crystal & case & functional & C-C distance in the transition state (breaking bond) [Å] & magnitude of the transition state's imaginary frequency (rigid slab) [cm-1] & net Bader charge on the adsorbate in the transition state [e] & zero-point correction to the forward barrier [eV] \\
\hline
elementary reaction chain-C6* → CCCCC* + C* over Mo(321) & chain-C6: a chain of bare carbon atoms & rev-vdW-DF2 & 2.23 & 273 & -3.81 & -0.03 \\
c-[C(CHC)CHCHCHCH]* → CHCHCHC(CH)CHC* on Rh(111) & - & rev-vdW-DF2 & 1.99 & 476 & -0.65 & -0.08 \\
dissociation step *CHC(C)C → *CHCC + *C on the (10$\bar{1}$5) facet of Ru & - & rev-vdW-DF2 & 1.91 & 518 & -1.49 & -0.07 \\
the reaction CCHCH2CCCHC* → CHCCCH2CHC* + C* on Ir(111) & - & rev-vdW-DF2 & 2.13 & 366 & -1.02 & -0.09 \\